Crystal, Space group, System, Method, Remark, Result
InSb-I, -, point defect Cl_{i}, r2SCAN+rVV10 with HSE06 band edges, a lower state may be missing; this method missed its lab check, most positive thermodynamically stable charge state 1 e; lowest stable charge state 0.00 e
"MoF6 adsorbed on H-terminated 4H-SiC(0001), with one H on each top Si atom", -, "intact molecule, surface coverage 1.02 nm^-2", r2SCAN+rVV10, "the gap nearly closes, so it's sensitive to the cell and method", net atoms-in-molecules (Bader) charge on the adsorbate -0.07 e; shift in the local vacuum level above the surface upon adsorption 0.13 eV
SiH3SiH2 on O-precovered Ru(0001) (5.9 O/nm²), -, lateral cell area: 1.02 nm², rev-vdW-DF2, this method missed its lab check on clean surfaces; an adsorbate has partly split; an adsorbed state may be short-lived, change in adsorption energy relative to the clean surface (positive = weaker binding) 1.03 eV
tetragonal (P42/nmc) HfO2 with Mg on 6.25% of the cation sites and Ta on 12.5% of the cation sites, -, "stress-free, one quasi-random Hf26Ta4Mg2O64 cell", LDA, "not checked against measurements; the tetragonal cell is distorted, and is tetragonal only on average", mean optical dielectric constant 5.23
surface reaction MoOF_ads → MoF_ads + O_ads on Mo(110) with 6.2 × 10¹⁴ cm⁻² of preadsorbed O, -, lateral cell area: 1.12 nm², RPBE//rev-vdW-DF2, "the layer rearranges into a higher form than its reference, and a lower one may exist", "Ea from the adsorbed reactant 0.74 eV; change in apparent activation energy relative to the clean surface, both measured from the gas phase 1.04 eV"
gas-phase reaction SiCl(CH3)3 + SiH3OSiOSiH3 → Si(CH3)3(SiCl(OSiH3)2), -, "second reactant: a molecular model of a twofold Si, which is a silylene; surface modeled: silica", transition-state theory with Eckart tunneling on ωB97M-V//ωB97X-D3(BJ), not checked against measurements, base-10 logarithm of the limiting high-pressure rate constant k∞ in cm³ molecule⁻¹ s⁻¹ at 100 °C -25.0; base-10 logarithm of the limiting high-pressure rate constant k∞ in cm³ molecule⁻¹ s⁻¹ at 200 °C -23.0; base-10 logarithm of the limiting high-pressure rate constant k∞ in cm³ molecule⁻¹ s⁻¹ at 300 °C -21.7; base-10 logarithm of the limiting high-pressure rate constant k∞ in cm³ molecule⁻¹ s⁻¹ at 400 °C -20.8
Al3Sc, "Pm-3m, #221", point defect Fe_{Sc}, optB86b-vdW on r2SCAN geometries, not checked against measurements, dissolution energy of Fe with elemental bulk Fe and Sc as reference states 2.46 eV
bare (111) face of Pt, -, "one impact of a neutral 6.8 eV Xe atom, snapshot at maximum force on the projectile, 45° off normal, 0 K slab, initial line of flight 1.61 and 0.84 Å from two outermost-layer Pt atoms", r2SCAN, "not checked against measurements; one trajectory, not a mean", potential energy change ΔE_pot from the resting slab and far-off projectile 2.27 eV
isolated system of one neutral osmium atom and one neutral lead atom, -, "head-on impact, CM-frame energies, lowest electronic state obtained", scalar-relativistic PBE0, not checked against measurements, turning-point distance for a collision energy of 300 eV 1.042 Å; turning-point distance for a collision energy of 1000 eV 0.792 Å; turning-point distance for a collision energy of 3000 eV 0.596 Å
Ge interstitial in a-SiO2, -, mean over the most stable site of each cell, r2SCAN, not checked against measurements; a learned potential made the glass; charge or spin leaves the guest in some cells; inside a band, (2+/3+) CTL above the VBM -1.40 eV
Zr2Ni2Sn, "P4/mbm, #127", -, PBEsol, not checked against measurements; the lattice has imaginary phonons at 295 K in one or more functionals, "specific Sharvin conductance, (001) plane 0.723 ×10¹⁵ S/m²; specific Sharvin conductance, (100) plane 0.331 ×10¹⁵ S/m²; specific Sharvin conductance, (110) plane 0.315 ×10¹⁵ S/m²; specific Sharvin conductance, (101) plane 0.663 ×10¹⁵ S/m²; specific Sharvin conductance, (111) plane 0.618 ×10¹⁵ S/m²; average Sharvin conductance per unit area over all plane orientations 0.475 ×10¹⁵ S/m²"
gaseous Rh(SiH3)(CO)4, -, name: tetracarbonyl(silyl)rhodium, binary-encounter-Bethe (BEB) theory on Hartree-Fock orbitals with an ωB97M-V threshold, not checked against measurements; Hartree-Fock's electronic state may differ from DFT's, total electron-impact ionization cross section at the peak 18.8 Å²; electron energy E_max at peak ionization cross section 88 eV
wurtzite GaN, -, "point defect Ge_{N}, spin-polarized, total moment 2 μB at charge state +1 and 1 μB at charge state 0", DD-r2SCAN + one-dimensional multiphonon theory with HSE06 coupling, "from an extrapolated curve; such values missed their lab check badly, and real capture can be far faster", hole capture cross section by direct multiphonon emission at room temperature for the defect in charge state 0 6.5e-19 cm²
c-Si, -, "point defect Sb_{Si}, under the most favourable growth conditions for the dopant, Δμ_Sb = 0 eV and Δμ_Si = 0 eV relative to the elemental phases", r2SCAN with HSE06 band edges, not checked against measurements, formation energy E_f of the defect with charge +1 for a Fermi level at the top of the valence band 0.11 eV; E_form (EF at midgap) 0.68 eV
clean TiN(100) surface, -, "(2,4-dimethylpentadienyl)(ethylcyclopentadienyl)ruthenium adsorbed on a full inhibitor layer of butanethiol (bound by BuSH → C4H9S* + ½ H2; 5.6 per nm²), in-plane cell area 1.78 nm², pressure of the gas 10 Pa", transition-state theory on r2SCAN+rVV10, not checked against measurements; the reference layer relaxed to a lower form; with estimated vibrations, "lg θeq for molecular adsorption at 250 °C, with no reactions considered -11.4"
"fluorinated (0001)-oriented α-phase Al2O3 with 15.3 bridging F nm⁻², loaded with 5.8 HF nm⁻²", -, A = 1.37 nm² per surface cell, r2SCAN+rVV10, "a rebuilt layer, which a real surface needn't reach; from a provisional projection", "initial-state average ICOHP of the back bonds to Al left unbroken, for surface O that gains 1 added H neighbors -4.53 eV; avg. ICOHP (O–Al back bonds, intact), after modification, surface O bound to 1 added H -4.74 eV"
gas-phase release of a singly charged fluorine cation from OsF6⁺ to form OsF5, -, -, ωB97M-V//ωB97X-D3(BJ), not checked against measurements, dissociation energy at 0 K 8.18 eV
Cu7Cd4As, Pnnm, "r2SCAN structure, axes c < a < b", r2SCAN, -, "a-axis ρ₀λ figure of merit in the constant-mean-free-path approximation 18.9 ×10⁻¹⁶ Ω m²; ρλ along the b axis at constant λ 15.9 ×10⁻¹⁶ Ω m²; ρ₀λ product along c (constant mean free path approximation) 17.1 ×10⁻¹⁶ Ω m²; ρλ product (constant mean free path, from the direction-averaged conductivity) 17.2 ×10⁻¹⁶ Ω m²"
a-InGaZnO4 at a low density of 5.53 g/cm³, -, "H atom (neighbours Zn at 1.63 Å (which has 4 O), In at 1.98 Å (4 O); nearest O at 2.49 and 2.56 Å) at interstitial H (charge -1; as H on metal; nearest metals Zn at 1.6 Å, In at 2.0 Å, Zn at 3.2 Å, Zn at 3.3 Å and In at 3.7 Å)", r2SCAN, "such values missed their lab check, which had only other elements; a learned potential made the glass; usually not the lowest form at this charge", nuclear quadrupole coupling constant C_Q of ²H 0.049 MHz; asymmetry ηQ of the quadrupole coupling tensor 0.60
h-BN, P63/mmc, Er on B's site, DD-RSH-CAM, -, "shortest Er–N separation, defect charge +2 2.17 Å; Er off-site displacement, q = +2 1.38 Å; shortest Er–N separation, defect charge +1 2.07 Å; Er off-site displacement, q = +1 1.22 Å; shortest Er–N separation, defect charge 0 2.06 Å; Er off-site displacement, q = 0 1.06 Å"
the gas-phase dissociative ionization e⁻ + MgBr(NH2) → Mg(NH2) + Br⁺ + 2 e⁻, -, -, PBE0-D3(BJ)//ωB97X-D3(BJ), not checked against measurements, thermodynamic energy threshold E_thr at 0 K 15.89 eV
monoclinic HfO2, P21/c, "C on O's site, charge -2, on the O site with 4 Hf at 2.14 to 2.25 Å, atom: Hf with 6 O at 2.08 to 2.31 Å and 1 C at 2.10 Å, 2.1 Å from the defect", PBEsol ΔSCF on r2SCAN geometries, "such values missed their lab check, which had only other elements; the frozen core may make Hf's shifts 10 to 20% too large", Hf 4f XPS chemical shift relative to the defect-free host -1.37 eV
wurtzite AlN with Zn on 16.7% of the cation sites and V on 8.33% of the cation sites, -, "stress-free, one quasi-random Al36Zn8V4N48 cell", r2SCAN+rVV10, "the gap is narrow, which makes responses unsure", effective frequency of polar phonons polarized perpendicular to c 610 1/cm; effective polar phonon frequency along c 564 1/cm
the gas-phase reaction CoCp(cod) + NH3 → Co(NH2)(cod) + CpH, -, "cod: 1,5-cyclooctadiene", transition-state theory on ωB97M(2)//PBE0-D3(BJ), not checked against measurements; the saddle lies below the separated products; far from the other functionals; a ground state's spin is unsure; the products need a change of spin; the barrier from the reactants' complex may be much higher, log10 k_eff (s⁻¹) per molecule at 100 Pa co-reactant pressure and 200 °C -29.4; log10 k_eff (s⁻¹) per molecule at 100 Pa co-reactant pressure and 300 °C -22.5; log10 k_eff (s⁻¹) per molecule at 100 Pa co-reactant pressure and 400 °C -18.3